At the DFT (r2SCAN) level, SrRhIrSn2 (space group P4/nmm) shows a field gradient Vzz (Ir) of -7.33 ×10²¹ V/m², a field gradient's asymmetry (Ir) of 0.00, a quadrupole coupling size (Ir) of 145 MHz and a highest NQR line (Ir) of 72.4 MHz.
At the hybrid DFT (HSE06) level, a chromium substitutional on indium in indium monophosphide shows a transition level above valence band (+1/0) of 0.15 eV, a transition level below conduction band (+1/0) of 1.26 eV, a transition level above valence band (0/-1) of 0.81 eV and a transition level below conduction band (0/-1) of 0.60 eV. Experimentally, InP (F-43m) has a defect level above the valence band of 0.56 eV (for Cr, donor, Cr4+/Cr3+, temperature-dependent Hall effect), a defect level above the valence band of 0.96 eV (for Cr, acceptor) and a defect level below the conduction band of 0.39 eV (for Cr, acceptor, isolated substitutional, temperature-dependent resistivity and Hall).
At the r2SCAN + SOC level, Ta5Cr (space group C2/m) shows an orbital moments (spins along b, Cr) of -0.040 μB and an orbital moments (spins along [−0.27 0 1], Cr) of -0.037 μB.
At the r2SCAN + SOC level, Y2Cu2O2SeS (space group P4mm) shows a undoped carriers of each sign (900 K) of 1.1e+15 per cm³.